FePt2 [I4/mmm] by r²SCAN → net magnetic moment μ 1.3 μ_B/atom
RbMo3Br7 [Cc] by r2SCAN+U+rVV10 → net magnetic moment μ 0.0 μ_B/atom
Sr3CdO4 [Pm-3m] by HSE → net magnetic moment μ 0.0 μ_B/atom
AgZnGaS3 [P21] by r2SCAN+rVV10 → net magnetic moment μ 0.0 μ_B/atom